Computed values

compound, case, method, remark, "theoretical centroid of the second-lowest majority-spin impurity band in the band gap, measured from the valence band maximum [eV]", theoretical bottom of the second-lowest majority-spin impurity band in the gap above the valence band edge [eV], "theoretical second-lowest majority-spin in-gap impurity band, top above E_VBM [eV]", occupancy of the second-lowest majority-spin band of impurity states in the forbidden gap [%], fraction on the molybdenum atom of the second-lowest majority-spin impurity band in the gap [%], 2nd-lowest majority-spin in-gap IB weight on Mo's neighbors [%]
MgZnO2 (Pmc21) with 12.5% of the Mg sites occupied by Mo (2.6×10²¹ cm⁻³), "ordered alloy, periodic array of neutral dopants, at the undoped r2SCAN lattice, site symmetry 1, no spin-orbit coupling", LAK on r²SCAN geometries, "not checked against measurements; the host is distorted throughout the cell; another form is close in energy, and other methods may prefer it", 1.99, 1.74, 2.10, 100, 54, 21